Relaxed structures from a DFT study of these cases:
- N on O's site with added H near the interface of amorphous Al2O3 on amorphous InGa3Zn2O8
- N on O's site near the interface of amorphous Al2O3 on amorphous InGa3Zn2O8

They can include metastable forms and reference structures, such as a clean host or a free molecule. Learned potentials proposed many of the starting structures, and made any amorphous part.

A periodic cell (Al52Ga30HIn10NO157Zn20, charge +3, net moment 1 μB), relaxed in r2SCAN:
271
Lattice="11 0 0 0 11 0 0 0 25.3497" pbc="T T T"
O 7.853 9.357 0.217
Ga 8.317 3.901 0.281
O 0.286 9.898 0.303
In 2.53 3.863 0.414
Zn 7.514 0.301 0.639
O 5.562 7.152 0.627
Zn 3.634 0.636 0.691
Ga 9.575 9.085 0.933
Ga 5.531 5.208 0.954
Ga 3.431 7.303 1.022
O 8.933 5.47 1.119
O 5.828 3.186 1.189
O 3.673 5.427 1.173
O 1.512 7.709 1.225
In 10.979 6.18 1.26
O 8.982 2.82 1.632
O 3.013 2.261 1.669
Zn 10.925 2.87 1.701
O 3.283 10.078 1.747
O 0.38 0.994 1.783
Zn 1.435 9.666 1.928
O 6.24 0.342 2.139
O 8.969 10.549 2.118
O 0.761 4.465 2.338
O 9.841 7.778 2.331
Ga 6.003 2.079 2.609
Zn 8.28 6.378 2.748
O 5.989 5.492 2.793
O 3.937 7.782 2.789
Ga 10.27 0.371 3.136
O 7.23 7.976 3.066
Zn 8.662 3.636 3.308
Ga 2.779 1.984 3.444
Ga 5.614 7.255 3.374
In 7.254 9.996 3.404
Ga 3.841 9.856 3.465
O 0.337 9.813 3.608
O 4.606 2.527 3.855
Zn 4.724 4.561 3.875
O 0.91 6.709 3.907
O 7.227 2.424 3.956
Ga 10.666 8.056 3.969
Ga 1.232 4.806 4.086
O 2.84 0.329 4.154
O 9.951 1.821 4.281
O 8.69 5.226 4.308
Zn 2.763 7.122 4.293
O 5.411 9.757 4.403
O 1.714 2.932 4.571
O 3.078 5.201 4.703
O 8.56 10.652 4.926
O 2.941 8.883 5.038
Zn 1.572 10.294 5.112
Ga 8.255 1.492 5.218
O 5.181 7.191 5.197
Ga 5.427 2.436 5.555
O 5.844 4.245 5.622
O 10.002 7.98 5.664
Zn 10.67 2.874 5.806
O 0.474 4.674 5.832
Ga 4.619 8.825 5.965
O 6.608 1.177 6.184
In 7.756 4.968 6.193
Zn 4.754 5.812 6.414
O 8.714 2.863 6.496
In 2.39 3.835 6.522
Zn 10.645 6.265 6.586
In 8.985 9.509 6.644
O 3.984 2.404 6.744
O 0.514 10.289 6.685
O 4.485 10.407 7.008
O 6.973 9.096 7.195
O 0.871 2.409 7.404
Ga 6.268 10.786 7.389
O 9.083 5.74 7.534
O 1.159 7.028 7.545
Zn 1.553 0.594 7.615
O 6.256 5.941 7.693
Ga 0.731 8.749 7.75
O 3.579 5.056 7.777
O 4.151 7.982 7.77
O 8.666 0.209 8.011
In 7.918 2.184 8.417
Ga 4.366 1.86 8.45
O 9.978 8.916 8.526
Zn 2.783 6.706 8.569
O 6.035 1.107 8.745
Ga 3.786 9.711 8.657
In 6.116 7.768 8.763
O 3.045 0.682 8.873
O 1.965 9.4 8.905
Ga 5.374 4.771 8.967
Ga 0.216 2.62 9.145
O 7.035 3.921 9.179
Zn 8.7 5.038 9.272
O 9.512 3.109 9.58
O 0.085 0.797 9.71
O 4.387 3.229 9.691
O 5.379 9.601 9.652
Ga 9.496 10.756 9.654
O 1.459 3.823 9.788
Ga 9.459 7.826 9.949
O 4.903 6.248 10.029
O 7.682 7.395 10.117
O 10.062 6.155 10.339
Zn 1.728 10.925 10.268
Zn 6.223 0.124 10.535
O 8.153 0.754 10.607
O 2.199 6.784 10.693
Ga 2.912 3.171 10.764
O 9.852 9.389 11.002
In 0.734 5.28 11.174
O 2.843 9.77 11.291
O 2.299 1.599 11.484
Ga 3.957 6.138 11.579
In 9.097 2.327 11.658
Zn 7.41 6.653 11.887
Ga 2.12 8.264 11.898
H 9.268 5.118 12.012
O 5.256 0.821 12.098
O 10.805 3.485 12.08
O 3.11 4.508 12.053
O 8.344 4.869 12.137
Zn 3.539 0.117 12.461
O 5.748 5.639 12.511
Ga 1.006 1.463 12.831
O 3.565 7.478 12.846
Ga 9.86 9.155 12.834
O 10.199 1.004 13.013
O 8.243 8.119 12.99
O 0.57 8.293 13.006
N 5.904 4.486 13.234
O 7.684 2.42 13.279
O 0.463 5.654 13.276
Ga 6.317 1.211 13.505
O 1.889 10.984 13.538
Zn 4.016 4.069 13.724
Al 0.107 4.025 13.832
Al 7.862 4.202 13.766
O 1.358 2.775 14.01
Al 0.595 7.047 14.311
Ga 7.209 8.807 14.335
O 6.724 10.555 14.292
O 9.682 9.934 14.508
O 9.497 3.907 14.568
Al 3.764 7.541 14.631
Ga 9.705 0.819 14.84
O 7.591 5.719 14.759
O 4.199 5.799 15.014
O 5.772 7.72 14.999
O 3.399 9.275 15.106
O 5.594 1.624 15.213
O 2.087 6.877 15.174
Al 2.075 10.507 15.194
O 10.265 7.353 15.43
O 3.29 3.53 15.489
Al 5.917 5.864 15.495
Al 1.559 2.564 15.813
O 0.816 4.352 15.8
Al 2.538 5.236 15.833
Al 8.685 6.603 15.883
O 2.418 1.022 16.022
O 10.708 1.935 15.999
O 8.109 8.38 16.035
Al 6.517 0.284 16.061
O 8.332 0.497 16.082
Al 10.01 9.05 16.084
O 0.711 9.752 16.072
Al 4.789 2.861 16.226
Al 9.951 3.677 16.371
O 5.918 4.221 16.353
O 5.736 9.833 16.647
Al 4.083 9.363 16.749
O 8.274 3.024 16.903
O 9.124 5.268 16.94
Al 6.369 8.176 16.942
O 6.846 6.403 17.093
O 4.326 7.694 17.197
Al 7.417 4.509 17.314
Al 8.236 1.454 17.581
O 2.676 5.372 17.578
O 2.952 10.254 17.611
O 4.327 2.131 17.71
O 6.587 0.978 17.849
O 1.675 2.643 17.765
Al 1.237 9.682 17.802
Al 2.793 1.1 17.927
O 10.263 9.171 18.073
O 10.466 3.54 18.202
Al 3.012 7.011 18.206
O 1.535 8.007 18.227
Al 1.346 4.388 18.394
Al 0.081 1.882 18.55
O 1.002 0.27 18.583
O 9.502 0.939 18.634
O 0.276 5.782 18.591
O 6.918 8.452 18.584
Al 9.617 5.098 18.931
Al 7.383 6.776 19.039
Al 10.892 7.462 18.985
Al 5.301 1.572 19.131
O 7.621 4.829 19.05
O 9.131 6.904 19.069
Al 9.574 10.309 19.371
O 3.538 0.921 19.636
O 4.699 9.239 19.669
O 3.53 6.75 19.843
Al 6.427 9.707 19.788
O 6.137 2.859 20.142
O 1.987 4.254 20.105
O 6.038 6.389 20.139
O 8.116 10.079 20.239
O 0.602 1.931 20.261
O 5.943 0.405 20.379
Al 1.071 0.183 20.495
Al 6.223 4.633 20.564
O 2.142 9.737 20.566
Al 3.804 10.435 20.622
O 9.902 4.756 20.658
O 0.284 7.505 20.71
Al 4.918 7.733 20.694
O 10.549 10.338 20.801
Al 3.029 5.464 20.905
Al 1.415 3.035 21.286
O 4.468 4.541 21.384
O 6.403 8.694 21.387
Al 6.748 1.679 21.506
Al 0.14 5.832 21.574
Al 1.802 8.166 21.579
O 8.413 2.365 21.945
O 3.651 8.229 21.924
Al 7.779 9.628 21.946
O 7.305 4.867 22.027
O 1.884 6.247 21.987
Al 8.988 4.22 22.1
O 1.122 0.422 22.282
O 2.781 2.448 22.281
O 0.473 3.971 22.407
O 4.034 10.954 22.401
Al 10.739 10.219 22.634
O 7.099 0.117 22.723
Al 4.256 3.339 22.659
O 5.741 2.41 22.817
O 9.86 5.976 22.827
O 9.224 9.072 22.778
Al 2.603 0.813 23.048
O 0.917 8.853 23.07
O 5.112 6.427 23.241
Al 6.664 5.766 23.421
Al 4.267 7.895 23.517
Al 5.464 10.811 23.484
Al 8.808 1.754 23.577
Al 9.339 7.459 23.578
O 10.096 0.558 23.917
O 9.345 3.597 23.951
O 7.648 7.131 23.999
Al 0.116 3.973 24.096
O 5.482 9.13 24.067
O 4.145 3.483 24.417
O 2.196 0.527 24.703
Al 5.78 2.571 24.748
O 2.954 7.991 24.668
O 6.702 4.595 24.805
Al 1.133 8.39 24.814
O 5.188 0.841 24.888
O 7.592 1.932 24.867
O 0.977 5.178 25.011
O 10.35 7.698 25.011
Al 6.645 8.193 25.047
O 0.624 2.608 25.107
Al 0.5 0.751 25.268

A periodic cell (Al52Ga30HIn10NO157Zn20, charge +1, net moment 1 μB), relaxed in r2SCAN:
271
Lattice="11 0 0 0 11 0 0 0 25.3497" pbc="T T T"
Ga 8.362 3.898 0.235
O 7.865 9.377 0.233
O 0.281 9.906 0.288
In 2.514 3.905 0.436
Zn 7.553 0.326 0.712
Zn 3.603 0.681 0.681
O 5.618 7.197 0.753
Ga 9.585 9.091 0.931
Ga 5.543 5.233 0.962
Ga 3.433 7.34 1.006
O 5.791 3.19 1.213
O 3.686 5.47 1.168
O 8.946 5.458 1.167
In 10.977 6.189 1.243
O 1.512 7.725 1.202
O 8.974 2.818 1.624
O 2.99 2.293 1.678
Zn 10.921 2.872 1.694
O 3.292 10.107 1.73
O 0.364 0.991 1.766
Zn 1.444 9.705 1.9
O 8.983 10.553 2.143
O 6.27 0.349 2.187
O 0.781 4.467 2.327
O 9.866 7.794 2.332
Ga 6.036 2.093 2.624
O 6.013 5.499 2.802
Zn 8.305 6.404 2.771
O 3.929 7.824 2.782
O 7.264 7.993 3.128
Ga 10.29 0.38 3.154
Zn 8.677 3.684 3.276
Ga 5.623 7.28 3.312
Ga 3.856 9.865 3.447
Ga 2.818 2.009 3.456
In 7.289 10.011 3.469
O 0.378 9.833 3.602
O 4.643 2.542 3.87
Zn 4.77 4.573 3.897
O 0.956 6.721 3.889
O 7.27 2.452 3.959
Ga 10.716 8.073 3.959
O 2.872 0.345 4.139
Ga 1.264 4.817 4.074
O 10.009 1.851 4.286
O 8.732 5.241 4.317
Zn 2.805 7.134 4.319
O 5.419 9.778 4.404
O 1.747 2.945 4.58
O 3.108 5.204 4.684
O 8.649 10.681 4.941
O 2.95 8.908 5.047
Zn 1.604 10.34 5.118
Ga 8.318 1.527 5.218
O 5.157 7.217 5.152
Ga 5.497 2.453 5.56
O 5.911 4.263 5.626
O 10.067 8.011 5.652
Zn 10.722 2.906 5.836
O 0.528 4.704 5.828
Ga 4.626 8.85 5.962
O 6.665 1.163 6.142
In 7.826 4.983 6.215
Zn 4.828 5.85 6.401
O 8.771 2.873 6.511
In 2.457 3.864 6.512
Zn 10.749 6.326 6.58
O 4.053 2.429 6.739
In 9.123 9.573 6.689
O 0.583 10.303 6.704
O 4.544 10.433 7.003
O 7.096 9.157 7.215
O 0.964 2.465 7.428
Ga 6.321 10.809 7.382
O 9.19 5.768 7.506
O 1.314 7.039 7.523
Zn 1.544 0.613 7.716
O 3.663 5.078 7.748
O 6.328 6 7.661
O 4.23 8.03 7.779
Ga 0.867 8.753 7.766
O 8.842 0.251 8.077
Ga 4.444 1.906 8.45
In 8.029 2.209 8.48
O 10.127 8.871 8.479
Zn 2.907 6.711 8.635
O 6.119 1.148 8.716
Ga 3.871 9.763 8.676
In 6.202 7.816 8.761
O 3.139 0.72 8.878
Ga 5.45 4.814 8.941
O 2.05 9.467 8.935
O 7.126 3.985 9.1
Ga 0.357 2.728 9.184
Zn 8.801 5.096 9.24
O 9.649 3.223 9.548
O 5.488 9.669 9.646
O 0.247 0.873 9.694
O 4.488 3.28 9.674
O 1.585 3.952 9.82
Ga 9.595 10.931 9.775
Ga 9.524 7.92 9.91
O 4.896 6.288 9.973
O 7.79 7.365 10.017
Zn 1.896 0.018 10.335
O 10.068 6.244 10.434
Zn 6.31 0.21 10.56
O 8.217 0.996 10.567
O 2.269 6.882 10.739
Ga 3.044 3.296 10.801
O 9.828 9.48 10.992
In 0.76 5.368 11.224
O 3.008 9.816 11.318
O 2.433 1.707 11.496
Ga 4.085 6.356 11.612
In 9.169 2.571 11.683
Zn 8.021 6.314 11.691
O 3.382 4.637 12.047
Ga 2.194 8.362 11.97
O 5.337 0.984 12.05
O 10.983 3.536 12.099
O 8.176 4.452 12.145
Zn 3.676 0.182 12.52
O 6.059 6.755 12.46
O 10.295 1.014 12.81
Ga 1.065 1.516 12.786
Ga 9.867 9.158 12.846
O 8.51 7.85 12.94
O 3.528 7.508 12.996
O 0.624 8.342 13.011
H 6.11 6.019 13.093
O 0.66 5.664 13.312
Ga 6.189 1.881 13.37
O 1.974 0.028 13.497
O 8.053 2.107 13.634
N 5.956 3.749 13.623
Ga 6.828 8.263 13.624
Zn 4.059 4.115 13.762
O 6.606 10.044 13.782
Al 0.191 4.066 13.878
Al 7.9 4.093 13.857
O 1.406 2.771 14.029
Al 0.71 7.079 14.304
O 9.71 10.018 14.457
Ga 9.459 0.939 14.591
O 9.561 4.031 14.608
O 7.522 5.647 14.774
Al 3.764 7.52 14.84
O 4.211 5.721 15.029
O 5.544 1.386 15.104
O 5.794 7.611 15.078
O 3.415 9.318 15.103
Al 2.048 10.484 15.147
O 2.111 6.841 15.285
Al 6.504 10.864 15.319
O 10.349 7.298 15.363
O 3.314 3.447 15.533
Al 5.888 5.783 15.646
Al 1.53 2.518 15.815
O 0.856 4.31 15.828
Al 8.793 6.508 15.759
O 8.095 0.377 15.925
O 10.585 1.913 15.871
Al 2.552 5.156 15.865
O 2.36 0.964 16.045
Al 9.981 9.015 15.984
O 0.72 9.674 16.038
O 8.276 8.231 16.078
Al 4.811 2.69 16.172
Al 9.867 3.566 16.392
O 5.888 4.106 16.431
O 5.783 9.812 16.51
Al 6.619 8.221 16.761
Al 4.118 9.378 16.751
O 9.041 5.183 16.933
O 8.171 2.869 16.963
O 4.126 7.658 17.015
O 6.733 6.371 17.18
Al 7.385 4.411 17.378
Al 8.051 1.21 17.493
O 2.657 5.316 17.609
O 4.402 1.959 17.676
O 2.966 10.212 17.66
O 1.642 2.591 17.763
Al 1.217 9.642 17.772
Al 2.773 1.041 17.928
O 10.267 9.136 18.085
O 10.42 3.485 18.195
Al 2.949 6.99 18.155
O 1.488 7.973 18.229
O 6.622 0.618 18.339
Al 1.299 4.349 18.373
O 9.461 0.832 18.488
Al 0.021 1.82 18.541
O 6.934 8.542 18.478
O 0.996 0.235 18.578
O 0.219 5.742 18.586
Al 9.563 5.071 18.961
Al 7.341 6.839 18.95
Al 10.849 7.447 18.956
O 7.603 4.79 19.091
O 9.09 6.879 19.07
Al 5.23 1.566 19.229
Al 9.553 10.262 19.349
Al 6.469 10.068 19.408
O 4.809 9.363 19.647
O 3.487 0.953 19.68
O 3.551 6.806 19.781
O 6.059 2.918 20.141
O 1.984 4.256 20.085
O 6.049 6.446 20.101
O 0.574 1.917 20.249
O 8.062 10.096 20.232
Al 1.089 0.168 20.481
Al 6.231 4.706 20.546
O 5.804 0.468 20.634
Al 4.998 7.843 20.641
O 2.199 9.753 20.593
O 9.88 4.716 20.681
O 0.28 7.51 20.676
Al 3.876 10.483 20.686
Al 3.036 5.51 20.84
O 10.544 10.334 20.77
Al 1.4 3.041 21.264
O 4.462 4.612 21.404
Al 6.665 1.82 21.499
Al 0.133 5.843 21.549
Al 1.82 8.165 21.541
O 6.347 8.606 21.598
O 1.889 6.264 21.94
O 3.686 8.206 21.891
Al 7.707 9.586 21.9
O 8.346 2.356 21.978
O 7.277 4.89 22.042
Al 8.963 4.222 22.154
O 1.103 0.421 22.276
O 2.778 2.459 22.268
O 0.498 3.991 22.406
O 4.008 10.937 22.493
Al 10.722 10.192 22.596
Al 4.219 3.404 22.68
O 9.194 9.069 22.725
O 9.864 6.045 22.776
O 7.197 0.116 22.855
O 5.712 2.469 22.855
O 0.911 8.843 23.043
Al 2.575 0.831 23.055
Al 8.54 1.377 23.473
Al 6.658 5.775 23.457
O 5.083 6.397 23.452
Al 4.29 7.917 23.495
Al 5.468 10.81 23.536
Al 9.325 7.484 23.558
O 10.038 0.488 23.883
O 9.325 3.771 23.952
Al 0.09 3.977 24.083
O 7.657 7.121 24.054
O 5.464 9.148 24.151
O 4.108 3.498 24.44
O 2.961 8.025 24.648
O 2.158 0.56 24.709
Al 5.763 2.605 24.778
O 6.696 4.585 24.837
Al 1.133 8.399 24.789
O 5.181 0.872 24.913
O 7.59 1.927 24.878
O 0.974 5.179 25.004
O 10.343 7.711 24.997
O 0.563 2.607 25.097
Al 6.652 8.201 25.081
Al 0.45 0.761 25.241

A periodic cell (Al52Ga30HIn10NO157Zn20, charge +1, net moment 1 μB), relaxed in r2SCAN:
271
Lattice="11 0 0 0 11 0 0 0 25.3497" pbc="T T T"
Ga 8.356 3.903 0.226
O 7.858 9.383 0.23
O 0.28 9.906 0.282
In 2.506 3.904 0.438
Zn 7.564 0.345 0.72
Zn 3.607 0.688 0.7
O 5.589 7.188 0.708
Ga 9.578 9.096 0.932
Ga 5.533 5.234 0.968
Ga 3.436 7.339 1.003
O 5.781 3.206 1.211
O 3.675 5.466 1.17
O 8.935 5.464 1.156
O 1.511 7.726 1.202
In 10.974 6.191 1.264
O 8.973 2.824 1.611
O 2.986 2.3 1.687
Zn 10.917 2.868 1.702
O 3.29 10.103 1.728
O 0.358 0.988 1.769
Zn 1.438 9.709 1.9
O 8.976 10.563 2.132
O 6.263 0.364 2.184
O 0.772 4.462 2.336
O 9.854 7.801 2.334
Ga 6.029 2.108 2.623
O 6.001 5.517 2.804
Zn 8.287 6.419 2.755
O 3.924 7.819 2.782
O 7.24 8.008 3.089
Ga 10.281 0.378 3.16
Zn 8.68 3.708 3.257
Ga 5.611 7.29 3.343
Ga 3.844 9.864 3.45
Ga 2.812 2.014 3.465
In 7.272 10.02 3.464
O 0.369 9.831 3.598
O 4.637 2.549 3.87
O 7.277 2.481 3.932
Zn 4.755 4.583 3.895
O 0.93 6.715 3.879
Ga 10.699 8.076 3.965
O 2.86 0.345 4.136
Ga 1.254 4.81 4.086
O 10.014 1.861 4.276
O 8.723 5.264 4.298
Zn 2.778 7.136 4.305
O 5.408 9.766 4.402
O 1.747 2.947 4.594
O 3.096 5.215 4.683
O 8.649 10.695 4.913
O 2.932 8.908 5.036
Zn 1.589 10.348 5.12
Ga 8.31 1.544 5.187
O 5.156 7.222 5.17
Ga 5.476 2.468 5.566
O 5.895 4.274 5.617
O 10.049 8.018 5.655
O 0.517 4.699 5.838
Zn 10.718 2.894 5.852
Ga 4.595 8.847 5.97
O 6.65 1.162 6.094
In 7.81 5.001 6.194
Zn 4.798 5.852 6.409
O 8.754 2.888 6.48
In 2.441 3.865 6.537
Zn 10.743 6.327 6.588
In 9.123 9.598 6.677
O 0.55 10.31 6.689
O 4.049 2.441 6.754
O 4.517 10.445 6.989
O 7.094 9.181 7.207
Ga 6.295 10.821 7.34
O 0.964 2.447 7.439
O 9.172 5.773 7.485
O 1.308 7.053 7.511
Zn 1.551 0.587 7.736
O 6.314 6.007 7.653
O 3.641 5.092 7.757
O 4.208 8.043 7.783
Ga 0.841 8.756 7.76
O 8.882 0.282 8.04
In 8.037 2.216 8.441
Ga 4.453 1.926 8.468
O 10.107 8.912 8.505
O 6.132 1.155 8.681
Zn 2.891 6.716 8.691
Ga 3.861 9.781 8.675
In 6.188 7.825 8.755
O 3.156 0.746 8.914
Ga 5.452 4.834 8.943
O 2.023 9.552 8.874
O 7.128 3.986 9.094
Ga 0.376 2.73 9.203
Zn 8.783 5.108 9.227
O 9.649 3.212 9.503
O 5.479 9.675 9.632
O 0.253 0.881 9.732
O 4.518 3.3 9.684
Ga 9.622 10.892 9.731
O 1.629 3.955 9.804
Ga 9.502 7.912 9.924
O 4.867 6.302 9.968
O 7.772 7.354 10
Zn 1.893 0.032 10.349
O 10.041 6.224 10.377
Zn 6.343 0.187 10.515
O 8.229 0.952 10.536
O 2.127 6.947 10.622
Ga 3.09 3.366 10.828
O 9.832 9.469 11
In 0.766 5.425 11.128
O 3 9.801 11.288
O 2.476 1.771 11.541
In 9.142 2.54 11.614
Zn 7.872 6.29 11.708
Ga 4.446 6.37 11.761
O 10.972 3.538 11.939
Ga 2.217 8.3 11.904
O 5.356 0.976 11.99
O 8.189 4.413 12.134
O 3.508 4.697 12.062
Zn 3.694 0.173 12.446
O 6.107 6.832 12.443
O 10.315 1.078 12.811
Ga 1.092 1.542 12.787
Ga 9.877 9.105 12.842
O 3.527 7.488 12.985
O 8.551 7.807 12.962
O 0.668 8.345 13.021
Ga 6.206 1.844 13.317
O 0.61 5.652 13.266
O 1.982 0.039 13.46
Ga 6.787 8.21 13.509
O 8.057 2.062 13.623
Al 0.067 4.05 13.638
N 6.01 3.683 13.707
O 6.633 10.003 13.735
Al 7.919 4.104 13.846
Zn 4.156 4.166 13.784
O 1.267 2.842 14.058
Al 0.73 7.053 14.272
O 9.725 10.033 14.431
Ga 9.448 0.941 14.557
O 9.593 4 14.595
O 7.604 5.654 14.777
Al 3.773 7.501 14.828
O 5.42 1.24 14.998
O 4.255 5.721 15.066
O 5.82 7.637 15.088
O 3.406 9.297 15.114
Al 2.057 10.455 15.091
O 2.123 6.774 15.259
Al 6.514 10.798 15.266
O 10.395 7.333 15.358
O 3.278 3.438 15.471
Al 5.965 5.848 15.558
O 2.518 1.042 15.831
Al 1.387 2.517 15.829
Al 8.838 6.549 15.754
O 8.062 0.406 15.896
Al 4.083 1.942 15.946
O 10.586 1.884 15.901
H 6.121 3.395 15.92
Al 2.605 5.124 15.897
Al 9.995 9.043 15.951
O 0.716 9.766 16.046
O 8.317 8.258 16.113
O 0.869 4.275 16.152
Al 9.917 3.597 16.404
O 5.972 4.185 16.452
O 5.774 9.819 16.507
Al 6.639 8.235 16.754
Al 4.11 9.378 16.773
O 8.181 2.906 16.943
O 9.107 5.216 16.928
O 4.124 7.672 17.037
O 6.772 6.38 17.172
Al 7.473 4.491 17.395
Al 8.042 1.234 17.472
O 2.723 5.31 17.635
O 2.924 10.283 17.597
O 4.326 1.816 17.651
O 1.626 2.47 17.774
Al 1.191 9.645 17.782
O 10.297 9.147 18.108
Al 2.72 1.01 18.168
O 10.412 3.476 18.239
Al 1.266 4.352 18.243
Al 2.963 6.985 18.166
O 1.507 7.983 18.217
O 6.628 0.627 18.334
O 9.45 0.826 18.48
O 6.93 8.554 18.479
O 0.988 0.212 18.648
Al 10.991 1.815 18.596
O 0.231 5.758 18.587
Al 9.592 5.088 18.999
Al 7.355 6.864 18.962
Al 10.864 7.456 18.965
O 7.643 4.809 19.109
O 9.104 6.898 19.094
Al 5.247 1.552 19.209
Al 6.464 10.068 19.426
Al 9.551 10.263 19.363
O 4.784 9.377 19.625
O 3.494 0.96 19.789
O 3.549 6.823 19.798
O 1.965 4.243 20.029
O 6.061 2.919 20.113
O 6.046 6.446 20.083
O 8.062 10.101 20.235
O 0.559 1.901 20.295
Al 6.221 4.707 20.539
Al 1.058 0.152 20.551
O 5.817 0.465 20.63
Al 4.988 7.842 20.627
O 2.182 9.754 20.607
O 9.894 4.718 20.705
O 0.289 7.51 20.684
Al 3.873 10.444 20.749
Al 3.021 5.486 20.799
O 10.515 10.334 20.808
Al 1.399 3.067 21.25
O 4.45 4.594 21.372
Al 6.661 1.826 21.491
Al 0.146 5.844 21.573
Al 1.82 8.161 21.551
O 6.343 8.628 21.551
O 1.912 6.262 21.929
O 3.691 8.266 21.885
Al 7.702 9.595 21.904
O 8.338 2.362 21.973
O 7.268 4.894 22.034
Al 8.951 4.229 22.158
O 1.095 0.394 22.328
O 2.761 2.462 22.266
O 0.529 4.02 22.415
O 4.008 10.953 22.523
Al 10.701 10.176 22.637
Al 4.206 3.406 22.67
O 9.175 9.064 22.743
O 5.702 2.475 22.843
O 9.865 6.049 22.788
O 7.193 0.122 22.86
Al 2.571 0.848 23.078
O 0.896 8.82 23.051
Al 6.641 5.779 23.449
O 5.071 6.405 23.38
Al 8.533 1.389 23.474
Al 4.287 7.926 23.488
Al 9.315 7.481 23.574
Al 5.471 10.826 23.556
O 10.02 0.489 23.899
O 9.325 3.768 23.941
O 7.641 7.122 24.05
Al 0.09 3.986 24.086
O 5.469 9.152 24.138
O 4.098 3.505 24.43
O 2.958 8.021 24.642
O 2.162 0.576 24.731
Al 5.756 2.623 24.775
O 6.683 4.588 24.824
Al 1.128 8.389 24.798
O 5.18 0.889 24.923
O 7.581 1.943 24.874
O 0.965 5.187 25.015
O 10.333 7.711 25.01
O 0.559 2.612 25.095
Al 6.648 8.208 25.081
Al 0.448 0.765 25.25
